Calculated properties

When a-AlN deposited on 4H-SiC is calculated with dielectric-dependent PBE0 (remark: a learned potential made the glass), the computed energy gap of the insulator is 3.639 eV.